tantalum carbosulfide (Ta₂CS₂), two-dimensional (2D) nanosheet
functional: rev-vdW-DF2
average DOS within approximately ±0.4 eV of the Fermi level: 0.265 states/eV per atom

GeSSe in P3m1, sheet, 1 layer
functional: r²SCAN+D3(BJ)
formation energy: -0.17 eV atom⁻¹

rock-salt NbC in Fm-3m, neutral Nb vacancy, 54-atom cell
functional: r2SCAN
average DOS within approximately ±0.4 eV of the Fermi level: 0.313 states/eV per atom

L12 Ga₃Lu(111) slab, t_film = 12.0 Å
functional: PBEsol
work function: 4.16 eV

PAsO4 in Pnma, sheet, 1 layer
functional: rev-vdW-DF2
conduction band minimum below the vacuum level: 4.61 eV

monoclinic Ni₂BaAs₂(001) slab in C2/m, t_film = 7.8 Å
functional: PBEsol
average nearest-neighbor distance: 2.478 Å
geometric slab thickness excluding atomic radii: 6.639 Å
minimum interatomic distance: 2.280 Å

rhombohedral TaHfC₂ in R3̄m, neutral tantalum vacancy, simulation box of 28 atoms
functional: PBE
average displacement of first-nearest-neighbor atoms away from the defect site: 0.098 Å
max. displacement of host atoms: 0.107 Å

trigonal B₂AlP₂As in P3m1
functional: HSE06
calculated energy band gap: 1.29 eV

orthorhombic titanium monosilicide (TiSi) in Cmmm, (010) surface, t_film = 10.5 Å
functional: WC
remark: doubtful: it includes the strain energy of another functional's geometry
surface energy per unit area: 1.42 J m-2

α-tantalum
functional: r2SCAN
lattice parameter a: 3.308 Å
expt.: a = 3.3 Å (bcc, 298 K)

monoclinic AlGa₃O₆ in Cm
functional: PBE
remark: doubtful: it includes the strain energy of another functional's geometry
formation energy: -2.09 eV atom⁻¹

ZrTiSi4 in C2/m, (001) surface, 14.4 Å film
functional: PET-OMat-S (machine-learned potential)
surface energy per unit area: 1.54 J m-2

TiVSi4 in F222
functional: r2SCAN
average volume per atom: 13.2 Å³ per atom

Pd2GeSi in Pmc21, (010) surface, 18.8 Å film
functional: optB86b-vdW
average DOS within approximately ±0.2 eV of the Fermi level: 0.376 states/eV per atom

monoclinic SnSiO₄(010) slab in Pc, t_film = 10.7 Å
functional: LAK
conduction band minimum below the vacuum level: 4.99 eV

trigonal HgCdS₂(112̄0) slab in P3m1, t_film = 6.3 Å
functional: r2SCAN
calculated energy band gap: 1.95 eV